First-principles data

DFT-r2SCAN gives Rh substituted at the Zr position in non-crystalline ZrB2 (averaged over the different sites) (remark: not checked against measurements; a learned potential made the glass; some hops differ from the host atom's; sites were chosen for an easy hop of the host's atom) a binding energy to a neighbouring Zr vacancy (positive if they attract) of 0.04 eV and an activation energy of the vacancy hop relative to Zr's own (barrier difference less binding) of 0.14 eV.
PBEsol on r²SCAN geometries gives Bi substituted at the Zr position in non-crystalline ZrB2 (averaged over the different sites) (remark: not checked against measurements; a learned potential made the glass; sites were chosen for an easy hop of the host's atom) a binding energy to a neighbouring Zr vacancy (positive if they attract) of 0.45 eV, a barrier to hop into a neighbouring Zr vacancy of 1.00 eV and an activation energy of the vacancy hop relative to Zr's own (barrier difference less binding) of -1.07 eV.
RPBE on r²SCAN geometries gives Zn substituted at the Zr position in non-crystalline Ni50Zr50 (averaged over the different sites) (remark: not checked against measurements; a learned potential made the glass; only 1 site gave a value; sites were chosen for an easy hop of the host's atom) a binding energy to a neighbouring Zr vacancy (positive if they attract) of -0.10 eV and a barrier to hop into a neighbouring Zr vacancy of 0.31 eV.
RPBE on r²SCAN geometries gives Ta substituted at the Zr position in non-crystalline Zr41Si11N48 (averaged over the different sites) (remark: not checked against measurements; a learned potential made the glass; sites were chosen for an easy hop of the host's atom) a binding energy to a neighbouring Zr vacancy (positive if they attract) of 0.02 eV.